Computed values

Formula  Space group  Method  Remark  Energy relative to the rock-salt phase [meV/atom]
GeTe  P63mc  rev-vdW-DF2  -  167.9
germanium selenide (GeSe)  P6₃mc, no. 186  PW91  doubtful: it includes the strain energy of another functional's geometry  112.8
h-BN-type magnesium oxide  -  PBE+D3(BJ)  -  82.08
germanium monosulfide (GeS)  P6₃mc, no. 186  DFT (r2SCAN)  -  124.0